{"formula": "single gas-phase pair of neutral C and Ti atoms", "case": "head-on impact, CM-frame energies, lowest electronic state obtained", "xc": "scalar-relativistic Hartree-Fock", "remark": "not checked against measurements", "distance of closest approach at 3 eV [Å]": 1.349, "distance of closest approach at 10 eV [Å]": 1.131, "distance of closest approach at 30 eV [Å]": 0.929, "distance of closest approach at 100 eV [Å]": 0.717, "distance of closest approach at 300 eV [Å]": 0.526, "distance of closest approach at 1000 eV [Å]": 0.3269}